DFT results

formula; symmetry; case; theory; remark; result
C6H14N8NiO2; P21/c; at 4 GPa; HSE06; -; computed smallest direct gap 2.936 eV
Mg2Ru3O8; C2/m; -; GGA-PBEsol; without LO-TO splitting; highest-frequency Γ mode without LO–TO splitting 737 cm⁻¹
trigonal PdV7Ge4; No. 164; in the PdNi7Ge4 lattice; HISS; -; density of electronic states g(E) within roughly 0.4 eV on either side of the Fermi level 0.607 states/eV per atom
BaSrPt2Zn3; Cm; -; PET-OMat-S (machine-learned potential); -; volume 23.2 Å³ per atom
laitakarite (Bi4Se3); -; +2.4% strain along [0001], no Poisson relaxation; HSE06+D3(BJ); -; "strain-induced change in total energy 2.786 meV per atom; uniaxial stress (+ tensile, − compressive) 1.216 GPa"
trigonal ordered Hf0.75Ti0.25Pd3; No. 164; -; SevenNet-0 (machine-learned potential); -; "polycrystalline shear modulus in the Voigt-Reuss-Hill approximation 39.91 GPa; VRH-averaged elastic modulus E 111.2 GPa; elastic tensor component C11 238.9 GPa; elastic tensor component C12 144.6 GPa; elastic tensor component C13 137.5 GPa; elastic tensor component C33 234.5 GPa"
Rb2Si2Se5; C2/c; -; GW (G0W0@PBEsol); -; computed bandgap energy 3.83 eV
trigonal Cd5MgS5Te; No. 156; -; GGA-PBEsol; -; "polycrystalline shear modulus in the Voigt-Reuss-Hill approximation 15.69 GPa; VRH-averaged elastic modulus E 43.04 GPa; elastic tensor component C11 78.36 GPa; elastic tensor component C12 48.11 GPa; elastic tensor component C13 41.24 GPa; elastic tensor component C33 85.32 GPa"